Simulation summary

compound & system & theory & remark & result \\
\hline
gas-phase oxidative addition Ru(CH3)Cp(CO) + SiH2Cl2 → RuH(SiHCl2)(CH3)Cp(CO) & - & r2SCAN-D4//ωB97X-D3(BJ) & the same calculation in ωB97M-V missed its lab check on transition metals' reaction enthalpies; the bond is only partly broken in the product & enthalpy of reaction at 298 K -185.4 kJ/mol \\
the gas-phase reaction HfI4 + Si(NH2)(OSiH3)3 → Hf(NH2)I3 + SiI(OSiH3)3 & second reactant: a molecular model of an amino group on oxide; surface modeled: silicon oxynitride & PBE0-D3(BJ)//ωB97X-D3(BJ) & not checked against measurements; the pair has a much lower bound form, so the molecule may stay on the site instead & enthalpy of reaction at 298 K 49.6 kJ/mol \\
gas-phase ligand exchange between Ni(CH$_{2}$CHCH$_{2}$)$_{2}$ and AlH$_{3}$ to form NiH(CH$_{2}$CHCH$_{2}$) and AlH$_{2}$(CH$_{2}$CHCH$_{2}$) & - & CCSD(T)//ωB97X-D3(BJ) & not checked against measurements; a large T1 diagnostic & enthalpy of reaction at 298 K 139.3 kJ/mol \\
gas-phase reaction HCl + Si(OH)(OSiH3)3 → H2O + SiCl(OSiH3)3 & second reactant: a molecular model of a lone silanol; surface modeled: silica & r2SCAN-D4//ωB97X-D3(BJ) & not checked against measurements & enthalpy of reaction at 298 K 13.7 kJ/mol \\
the gas-phase reaction Ir(hfac)(CO)2 → Ir(CF3)(CO)2 + CF3C(O)CHCO & hfac: hexafluoroacetylacetonate & optB88-vdW//PBE0-D3(BJ) & not checked against measurements & reaction enthalpy at 298 K 262.7 kJ/mol \\
the gas-phase oxidative addition PtCl2(CO)2 + NH3 → PtH(NH2)Cl2(CO)2 & - & PBE0-D3(BJ)//ωB97X-D3(BJ) & the same calculation in ωB97M-V missed its lab check on transition metals' reaction enthalpies & enthalpy of reaction at 298 K 171.9 kJ/mol \\
abstraction TiBr$_{4}$(g) + SiCl$_{3}$(g) → TiBr$_{3}$(g) + SiBrCl$_{3}$(g) & - & ωB97M-V//ωB97X-D3(BJ) & this method missed its lab check on transition metals' reaction enthalpies & enthalpy of reaction at 298 K -114.5 kJ/mol; Gibbs free energy of reaction at 100 °C and 1 bar -118.2 kJ/mol; Gibbs free energy of reaction at 200 °C and 1 bar -119.4 kJ/mol; Gibbs free energy of reaction at 300 °C and 1 bar -120.6 kJ/mol; Gibbs free energy of reaction at 400 °C and 1 bar -121.8 kJ/mol \\
gas-phase reaction MoOCl4 + cyclo[CH2SiH2CH2SiH2] → MoO(CH2SiH2CH2SiH2Cl)Cl3 & second reactant: a molecular model of a carbosilane ring of two Si; surface modeled: a low-k organosilicate & PW6B95-D3(BJ)//ωB97X-D3(BJ) & not checked against measurements & enthalpy of reaction at 298 K -105.8 kJ/mol \\